Within HSE06 on r2SCAN geometries, an In atom (bonded to 6 O; 3.60 Å from the defect) at interstitial H (charge -1; as H on metal; nearest metals In at 1.8 Å, In at 1.9 Å, In at 2.1 Å, Zn at 3.1 Å and In at 3.4 Å) in amorphous oxide of In and Zn in the atomic ratio 5:1 (remark: such values missed their lab check, which had only other elements; a learned potential made the glass; the structure isn't a minimum in HSE06; usually not the lowest form at this charge) is found to have a ¹¹⁵In quadrupolar coupling constant C_Q of 92 MHz.

a single Co adatom on Ir(110) was studied in transition-state theory on RPBE with PBEsol's prefactor (remark: the same calculation in r2SCAN+rVV10 missed its lab check on barriers; the prefactor is assumed, and may be tenfold off), where its kex per path, adatom ↔ surface atom (T = 25 °C) equals 1.1e-06 s⁻¹, its kex per path, adatom ↔ surface atom (T = 100 °C) equals 0.0051 s⁻¹, its kex per path, adatom ↔ surface atom (T = 250 °C) equals 78 s⁻¹ and its kex per path, adatom ↔ surface atom (T = 400 °C) equals 16000 s⁻¹.

Within PBEsol on HSE06 geometries, the (Hf_Zr–Ti_Zr) defect complex in monoclinic zirconium dioxide (charge -2, spin 1, about C1 symmetry, nucleus: Zr with 7 O at 1.98 to 2.32 Å, 3.93 Å from the atom with the most spin) (remark: hardly checked against measurements for such a metal; the isotropic part is numerically unsure by about 3 MHz; the isotropic part lacks core polarization) is found to have an isotropic hyperfine parameter a for zirconium-91 of 1.80 MHz.

Within ωB97X-D3(BJ), the bimolecular gas-phase exchange NbBr5 + SiH(CH3)3 → NbHBr4 + SiBr(CH3)3 is found to have an activation entropy at 298 K and 1 bar relative to the separated reactants on the singlet surface of -176.9 J/(mol K) and a vibrational zero-point component of Δ‡H on the singlet PES referenced to the separated reactants of 3.8 kJ/mol.

Within RPBE//rev-vdW-DF2, the reaction SiH3CH3* → SiH2CH3* + H* on Si-terminated MnP-type RhSi(011) (axes b < a < c) precovered with 4.4 CH2CHCH2 per nm² (lateral cell area: 1.58 nm²) (remark: the barrier may be too high, as the path starts above the reactants' lowest state; the saddle is mainly another motion than the bond's breaking; it binds differently on the clean surface) is found to have a ΔETS relative to the clean surface (gas-phase reference for both) of 1.95 eV.

gaseous AlH(vinyl) (name: hydrido(vinyl)aluminium) was studied in binary-encounter-Bethe (BEB) theory on Hartree-Fock orbitals with an ωB97M-V threshold (remark: this method missed its lab check), where its maximum total electron-impact ionization cross section equals 9.01 Å².

An O atom (bonded to 3 Hf at 2.00 to 2.14 Å; 2.7 Å from the defect's centre; 5.0 Å into the amorphous HfO2 from the interface) at interstitial H (charge +1; 5.7 Å into the amorphous HfO2 from the interface) in a stack of a-HfO2 on a-InGa3Zn2O8 was studied in PBEsol ΔSCF on HSE06 geometries (remark: atoms' shifts narrowly missed their lab check; one small model of the interface; includes a wider rearrangement of the stack), where its O 1s BE shift vs. the same atom without the defect equals 0.37 eV, its O 1s initial-state shift referenced to the same atom without the defect equals 0.31 eV and its O 1s chemical shift due to final-state effects, relative to the same atom in the defect-free system equals 0.06 eV.

Within r2SCAN ΔSCF, the (Cl_Te–V_Cd) defect complex in zinc-blende cadmium telluride (charge -1, atom: Te with 3 Cd at 2.77 to 2.79 Å, 2.5 Å from the defect) (remark: such values missed their lab check, which had only other elements) is found to have a Te 3d binding energy shift with respect to the pristine bulk of -0.74 eV, a Te 3d BE shift due to initial-state effects, relative to the perfect lattice of -0.75 eV and a final-state contribution to the Te 3d core-level shift relative to the perfect crystal of 0.01 eV.

Within PBEsol ΔSCF on r2SCAN+rVV10 geometries, a C atom (in C12H9Co2O6; bonded to C and 2 Co, and to 2 Ru of the surface) of reacted dicobalt hexacarbonyl tert-butylacetylene (split into C12H9Co2O6 (on O and Ru) and H (on Ru)) on Ru(0001), with a quarter layer of O in hcp hollows (2×2) (coverage 0.57 per nm²) (remark: not checked against measurements; other products may be lower) is found to have a core-level C 1s binding-energy shift (relative to C bonded to H, C and 2 Co in gaseous CCTBA, after adding the adsorbate-free surface's work function) of -0.88 eV.

A Zn atom (neighbours O at 1.75 and 1.76 Å; nearest metal Zn at 2.78 Å; 2.42 Å from the defect) at an O vacancy (charge +2; the missing O was bonded to 4 Zn; nearest metals Zn at 2.3 Å, Zn at 2.4 Å, Zn at 2.6 Å, Zn at 3.3 Å and Zn at 3.4 Å) in amorphous oxide of Ga and Zn in the atomic ratio 1:5 was studied in LAK on r2SCAN geometries (remark: such values missed their lab check; a learned potential made the glass), where its ⁶⁷Zn NQCC (C_Q) equals -61.8 MHz and its quadrupolar asymmetry parameter ηQ equals 0.10.

Within DFT (PBEsol), Si diffusion along the Σ5 (310)[001] symmetric tilt grain boundary in fcc Rh (remark: the same calculation in r2SCAN missed its lab check) is found to have a vacancy-mediated migration barrier of substitutional Si on Rh sites along [001], as an Si–vacancy pair of 0.90 eV and a vacancy-mediated migration barrier of substitutional Si on Rh sites along [1-30], as an Si–vacancy pair of 1.09 eV.

The reaction Si(CH3COO)4* + 4 H* (on O) → Si vacancy holding 4 H + Si(CH3COO)4(g) at a top Si atom (originally bonded to 4 O) on amorphous SiO2 with a free OH coverage of 1.4 per nm² (A = 1.45 nm² per surface cell) was studied in rev-vdW-DF2//r2SCAN+rVV10 (remark: not checked against measurements; a state may be metastable; another Si also takes a fifth neighbour, which the equation doesn't show; one patch of a glass that a learned potential made; the site is in a strained three-membered ring; the surface is metastable, as it has a lower form), where its ΔE_des of the etch product equals 2.13 eV.

Within r2SCAN+rVV10, the removal of one surface atom as H2O(g) on initially bare anatase TiO2(001) surface at an adsorbed HF coverage of 3.1 nm⁻² (A = 1.28 nm² per surface cell) (remark: not checked against measurements; a rebuilt layer, which a real surface needn't reach; an upper bound; the starting surface has a lower form) is found to have a removal energy at the easiest site found, with any ligands taken from the surface of 1.07 eV.

Within LAK on r2SCAN geometries, an O atom (bonded to 3 In and 1 Ga; to 2 In and 1 Ga without the defect; 2.85 Å from the defect) at interstitial H (charge -1; as H on metal; nearest metals In at 1.8 Å, Ga at 2.5 Å, Ga at 2.8 Å, Ga at 2.9 Å and Ga at 3.0 Å) in amorphous In-Ga oxide (In:Ga = 2:1) (remark: such values missed their lab check; a learned potential made the glass; usually not the lowest form at this charge; includes a lasting rearrangement of the glass; the sign means little, as η is near 1) is found to have a ¹⁷O quadrupole coupling constant (C_Q) of 3.17 MHz.

The (C_O–Li_i) defect complex in monoclinic hafnia (charge 0, spin 1/2, on the O site with 4 Hf at a mean 2.20 Å, about C1 symmetry, nucleus: O with 4 Hf at 2.15 to 2.22 Å, 2.71 Å from the atom with the most spin) was studied in DD-PBE0 on HSE06 geometries, where its ¹⁷O isotropic hyperfine coupling constant equals -6.33 MHz, its ¹⁷O anisotropic HFCC A_aniso (A∥ = A_iso + 2A_aniso) equals -3.67 MHz, its electric quadrupole interaction constant eQV_zz/h of O-17 equals -0.69 MHz and its spin-up minus spin-down electron count in the atom's Voronoi cell equals 0.021 electrons.

Within rev-vdW-DF2, the dissociation of adsorbed HCHO to adsorbed HCO and H on Mo(110) with 2.3 preadsorbed acetylacetonate ligands per nm² (1.75 nm² cell, acac: acetylacetonate) (remark: this method missed its lab check on clean surfaces' barriers; the layer has a lower arrangement that the search missed; the clean surface's cell may differ in width) is found to have a ΔETS relative to the clean surface (gas-phase reference for both) of 0.29 eV.